Crystal  Space group  Method  Remark  Net magnetic moment [μB per atom]
intermetallic Nb2MoAu2  I4/mmm, No. 139  DFT-r2SCAN  -  0.0
TiPN3  Pc, No. 7  DFT-r2SCAN  -  0.0
TmOBr  R-3m  vdW-DF-cx  4f moments left out  0.0
Zr(CN2)2  C2/m  r²SCAN+rVV10  -  0.0
LuGeTaO6  P312, No. 149  r²SCAN+rVV10  -  0.0
Fr2SiCl6  Fm-3m, No. 225  r²SCAN+rVV10  -  0.0
monoclinic ferroelectric tin thiohypodiphosphate  -  r²SCAN+rVV10  -  0.0
KZnSb (potassium zinc antimonide)  Pnma, No. 62  HSE06+D3  -  0.0